Calculated properties

Calculations on lonsdaleite (C) with DFT-PBEsol yield a VRH shear modulus G of 535.8 GPa, a Young's modulus E in the Hill approximation of 1154 GPa, an elastic stiffness constant C11 of 1224 GPa, an elastic stiffness constant C12 of 109.0 GPa and an elastic stiffness constant C13 of 19.38 GPa. In experiments on C (diamond, Fd-3m), the shear modulus is 533.4 GPa (isotropic average) and the Young's modulus is 1000 GPa (298 K).
With DFT-PBEsol, we obtain for a sheet of MgGeBr6 a calculated minimum vertical band gap of 1.700 eV.
With PET-OMat-S (machine-learned potential), we obtain for HfMoN2 (space group P-6m2) an elastic stiffness constant C44 of 117.9 GPa, a Hill-averaged Poisson ratio of 0.310, a vL (polycrystal) of 6.214 km/s, a polycrystalline transverse sound velocity of 3.260 km/s and an elastic Debye temperature θD of 491.8 K.
Calculations on hexagonal Au2Cu (space group P63/mmc) with PBE+D4 yield a ΔEf of 0.02 eV atom⁻¹.